Calculated properties

Ba2AuIn3Al4 (space group P-4m2, No. 115) | PBEsol | formation energy -0.37 eV/atom
Ti2NbRu6Al3 (space group P-3m1) | r2SCAN+SOC | formation energy -0.81 eV/atom
BaNiSn2 (space group R-3m, No. 166) | HSE06 (remark: doubtful: it includes the strain energy of another functional's geometry) | formation energy -0.52 eV/atom
Al5P3Sb2 (space group Imm2) | LDA (remark: doubtful: it includes the strain energy of another functional's geometry) | formation energy -0.38 eV/atom
Pd6MnNiS8 (space group P2/m, No. 10) | PBEsol | formation energy -0.43 eV/atom
RhPdZnGa (space group F-43m) | PET-MAD-S 1.6 (machine-learned potential) | formation energy -0.67 eV/atom
BiSb3S2Se2Te2 (space group Cm) | r2SCAN+rVV10 (remark: doubtful: it includes the strain energy of another functional's geometry) | formation energy -0.29 eV/atom
LaYFe2CGe2 (space group Cm, No. 8) | r2SCAN | formation energy -0.50 eV/atom